{"compound": "Al (aluminum)", "space_group": "Fm-3m", "system": "defect pair of titanium and off-center sulfur, each replacing one aluminum atom,, 108-site supercell, 4.44 Å apart, on lattice sites 4.88 Å apart, sharing 2 host neighbours, S beside 5 Al", "method": "r²SCAN", "change in the relaxation volume on pairing [Å³]": -0.1, "largest displacement of a host atom [Å]": 0.20, "Bader charge of Ti [e]": 0.92, "shortest Ti-Al distance [Å]": 2.78, "displacement of Ti off the lattice site [Å]": 0.04, "Bader charge of S [e]": -1.82}
{"compound": "Cu (copper)", "space_group": "Fm-3m", "system": "Al_Cu + N_i defect complex, 108-site supercell, 4.05 Å apart, sharing 1 host neighbour, N beside 6 Cu", "method": "r²SCAN", "change in the relaxation volume on pairing [Å³]": -0.1, "largest displacement of a host atom [Å]": 0.14, "Bader charge of Al [e]": 1.77, "shortest Al-Cu distance [Å]": 2.48, "displacement of Al off the lattice site [Å]": 0.04, "Bader charge of N [e]": -1.21}
{"compound": "Ir (iridium)", "space_group": "Fm-3m", "system": "defect pair of titanium and off-center oxygen, each replacing one iridium atom,, 108-site supercell, 4.29 Å apart, on lattice sites 4.72 Å apart, sharing 1 host neighbour, O beside 3 Ir", "method": "r²SCAN", "change in the relaxation volume on pairing [Å³]": 0.1, "largest displacement of a host atom [Å]": 0.12, "Bader charge of Ti [e]": 1.58, "shortest Ti-Ir distance [Å]": 2.61, "displacement of Ti off the lattice site [Å]": 0.01, "Bader charge of O [e]": -0.80}